* MgLa3Al2 [P-3m1], neutral La vacancy (next to 4 Al and 4 Mg), 48-atom cell, from the pure elements: DFT-PBEsol formation energy 1.29 eV
* niobium manganese germanide (Nb2Mn3Ge) [R-3m, rhombohedral], neutral Ge vacancy (V_{Ge}), 24-atom cell, from the pure elements: DFT-PBEsol formation energy 3.62 eV
* Sc-Pt-Sn compound ScPt12Sn3 [P4/mmm, tetragonal], neutral interstitial H (H_{i}), 32-atom cell, from the pure elements: rMS-RPBEl (remark: doubtful: it includes the strain energy of another functional's geometry) formation energy 0.67 eV
* W-Mo-Cu-Al compound WMoCuAl5 [P4/mmm, tetragonal], neutral Al antisite on the W site (Al_{W}), 32-atom cell, from the pure elements: MACE-MPA-0 (machine-learned potential) formation energy 0.56 eV